Computed values

[r2SCAN+rVV10] FeYBr (P-3m1, trigonal): exfoliation energy = 14.4 meV/Å²
[r2SCAN+rVV10] molysite (FeCl3) (R-3): exfoliation energy = 12.7 meV/Å²